Compound	Space group	Method	Result
PbGeBr4	C2/m	DFT-PBE	density 5.300 g cm⁻³; average nearest-neighbor distance ⟨dNN⟩ 3.033 Å; length of lattice vector a 8.854 Å; unit-cell edge length b 5.174 Å; c-axis length 8.736 Å; β (conventional cell) 110.2 degrees
Pr2CuS4	I4/mmm, no. 139	DFT-PBEsol	density 5.579 g cm⁻³; average nearest-neighbor distance ⟨dNN⟩ 2.489 Å; length of lattice vector a 4.347 Å; c-axis length 14.92 Å; avg. NN distance at the Pr site (9 neighbors) 3.021 Å